Simulation summary

At the HSE06 level, a regular Si-O bond near the interface of amorphous SiO2 on amorphous InGaZnO4 (0.1 Å into the amorphous InGaZnO4 from interface 2, total charge 0, reaction: Si-O + HF → Si-F + H-O) (remark: one path at one site in one model; may include a change elsewhere in the stack; not checked against measurements) shows an energy of the initial state relative to the neutral site alone and HF in the gas of 0.17 eV, an energy of the transition state relative to the neutral site alone and HF in the gas of 1.59 eV and an energy of the final state relative to the neutral site alone and HF in the gas of 0.45 eV.